Crystal & Symmetry & Method & Result \\
\hline
Ca5 Pt2 Sn5 & C2/m, #12 & r2SCAN meta-GGA & mean ε2 over 800–2500 nm (interband only, no Drude term) 27 \\
Ag1 K1 O6 P2 & P21/c, #14 & r2SCAN meta-GGA & energy separation between the two highest valence bands 0.00 eV \\
Ba3Mg2Bi2Sb2 & C2/m & r²SCAN+rVV10 & CIE 1976 lightness 69; CIELAB a* 0.00; CIELAB b* -4; CIELAB chroma C* 4 \\
B1 Ni1 & Pnma, #62 & r2SCAN meta-GGA & imaginary part of the interband dielectric function at 3 eV 11; imaginary part of the interband dielectric function at 5 eV 8.5 \\